First-principles data

crystal & symmetry & case & theory & remark & result \\
\hline
(1$\bar{1}$0) La$_{2}$IrTa$_{3}$O$_{12}$ surface & P$\bar{1}$ & - & DFT-r2SCAN & - & surface energy γ 1.04 J/m2 \\
PbHo2Te4 & Pnma & - & DFT-r2SCAN & - & atomic volume 34.2 Å³/atom \\
Ti$_{6}$NiPd & P4mm & - & DFT-r2SCAN & - & B$_{0}$ 131 GPa \\
Sc5Ta2N8 & Immm & interstitial He & DFT-r2SCAN & - & He–host binding energy for a single guest atom -0.70 eV; ΔV$_{rel}$(He_i) 1.8 Å3; ΔM$_{tot}$ of the cell on adding one He atom 0.00 Bohr magnetons \\
Mg(BF4)2 & P-3m1 & - & r²SCAN+rVV10 & - & B$_{0}$ 35 GPa \\
Zr$_{4}$C$_{3}$Te$_{2}$ & P$\bar{3}$m1 & - & DFT-r2SCAN & - & calculated electronic band gap 0.00 eV \\
Zn3(BO3)2 & R3c & - & evGW0 from r²SCAN & - & E$_{g}$^dir (evGW₀) 5.97 eV \\
Ag$_{2}$CuAsS$_{4}$ & I$\bar{4}$ & - & DFT-HSE06 & - & calculated electronic band gap 1.34 eV \\
RaNb$_{2}$O$_{3}$ & I4/mmm & - & DFT-r2SCAN & - & ρ 7.95 g/cm3; cohesive energy (E$_{coh}$) 6.15 eV atom⁻¹; D(E$_{F}$) 0.42 per eV per atom \\
(101) Ni$_{5}$ZnIn$_{2}$N$_{2}$ surface & I4/mmm & NM calculation & DFT-r2SCAN & - & surface energy γ 0.49 J/m2 \\
(101) Ag$_{2}$MgGeS$_{4}$ surface & I$\bar{4}$ & - & DFT-r2SCAN & may be polar & surface energy γ 0.50 J/m2 \\
Ru$_{2}$HfGa & Fm$\bar{3}$m & - & DFT-r2SCAN & - & ρ 12.34 g/cm3; E$_{hull}$ (compound itself excluded from the hull) 17 meV/atom; cohesive energy (E$_{coh}$) 6.09 eV atom⁻¹; D(E$_{F}$) 0.88 per eV per atom \\
V$_{3}$Cu$_{4}$ & Cmme & - & DFT-PBEsol & - & ρ 8.04 g/cm3; E$_{hull}$ (compound itself excluded from the hull) 23 meV/atom; D(E$_{F}$) 0.70 per eV per atom \\
TiW$_{2}$N$_{4}$ & Pnnm & - & DFT-r2SCAN & - & ΔE$_{f}$ -1.03 eV atom⁻¹ \\
Ni(NO3)2 & P3221 & (10-10) surface & r²SCAN+U+rVV10 & - & surface energy γ 0.21 J/m2 \\
Cd$_{5}$(SH)$_{2}$S$_{3}$BrCl & Cm & - & HSE06+D3 & - & calculated electronic band gap 2.65 eV \\
(211) Mo$_{5}$PtGe$_{2}$ surface & I4/mcm & - & DFT-r2SCAN & - & work function Φ 4.52 eV \\
Cs3NaMg4Te4Cl4 & P-43m & - & derived from HSE06, and from the study of self-trapping (r²SCAN+rVV10, with the carrier's self-interaction removed), with any spin-orbit correction & - & calculated band gap (including any spin-orbit correction) minus the self-trapped hole level depth 1.94 eV \\
Ba$_{9}$Ge$_{3}$N$_{10}$ & P6$_{3}$/m & compare: mixture & RPBE against the same mixture relaxed again & - & RPBE formation energy with respect to the mixture of competing phases 88 meV/atom \\
Sc$_{2}$Hf$_{2}$O$_{7}$ & C222$_{1}$ & - & DFT-HSE06 & - & atomic volume 11.9 Å³/atom \\
Ag2BeSiSe4 & Pc & - & DFT-HSE06 & - & calculated electronic band gap 2.55 eV \\
KLiAgAsSe$_{2}$S$_{2}$ & C2 & - & r²SCAN with spin-orbit coupling & - & spin splitting at the top of the valence band with the r2SCAN meta-GGA 6 meV; r²SCAN linear spin-splitting constant α$_{VBM}$ 0.16 eV Å; Rashba contribution to the spin texture at the valence band edge (r2SCAN) 11 %; fraction of the valence-band-edge spin texture along a single axis (r2SCAN) 97 %; r2SCAN overall share of valence-band-edge spins along a single axis 97 % \\
SnSb$_{32}$O$_{47}$ & P1 & - & r²SCANh & - & ρ 5.49 g/cm3 \\
(11$\bar{2}$0) HfRu$_{3}$Al$_{2}$ surface & P$\bar{3}$m1 & - & DFT-r2SCAN & on (11−20), with the saddle 0.30 eV below the gas & r2SCAN activation energy for N$_{2}$ dissociation from the gas phase 0.00 eV \\